{"compound": "K3Pu2O5F2", "space_group": "P-1", "method": "r2SCAN+U", "E_f [eV/atom]": -2.96}
{"compound": "Cu6TiGeSe8", "space_group": "F-43m", "method": "r²SCAN", "E_f [eV/atom]": -0.43}
{"compound": "F8 Na2 Pb1 Rh1", "space_group": "P2/m, monoclinic", "method": "r²SCAN", "E_f [eV/atom]": -2.39}
{"compound": "Co2Ta4Se13", "space_group": "C2/m", "method": "r2SCAN+rVV10", "E_f [eV/atom]": -0.68}
{"compound": "Yb(HF)(BF4)2F", "space_group": "P21/m", "method": "r²SCAN", "E_f [eV/atom]": -3.16}
{"compound": "Au1 In5 Sr2", "space_group": "Cmcm, orthorhombic", "method": "r²SCAN", "E_f [eV/atom]": -0.53}
{"compound": "ordered KHg0.5Zn1.5F6", "space_group": "C2/m, monoclinic", "method": "r²SCAN", "E_f [eV/atom]": -2.26}
{"compound": "Li2TcGaH6", "space_group": "Cm", "method": "r²SCAN", "E_f [eV/atom]": -0.26}